First-principles data

Task: estimate the r2SCAN result for Tm3TaPt12 [P4/mmm].
Answer: enthalpy of formation -1.09 eV per atom

Task: estimate the r2SCAN+rVV10 result for Cs2GaBTe5 [P-1].
Answer: V/N 37.9 Å³/atom

Q: What does r2SCAN give for the Cd2ZnBeTe4 (110) surface [I-4]?
A: The γ_surf is 0.31 J/m2.

Q: What does RPBE give for the ScZrCu2As3 (0001) surface [R3m]?
A: The E_ads(O) from RPBE is 1.70 eV, the RPBE E_ad(OOH) is 4.14 eV and the DFT-RPBE adsorption energy of atomic oxygen minus that of OOH is -2.45 eV.

Q: What does r2SCAN+rVV10 give for the Ba3HfSnSe4S3 (12-30) surface [P6_3]?
A: The γ_surf is 0.58 J/m2.

Q: What does r2SCAN+rVV10 give for Mg14SnTe16 [Imm2]?
A: The modulus of rigidity is 13 GPa and the elastic modulus is 34 GPa.

Q: What does the study of a defect (r2SCAN, against HSE06's band edges) give for V_O in MgHfO3 [R-3]?
A: The oxygen vacancy formation energy (oxygen-poor limit, E_F at midgap) is 0.31 eV.

Task: estimate the r2SCAN result for the (130) surface of GdTi4C2O4 [Cmcm].
Answer: γ_surf 1.44 J/m2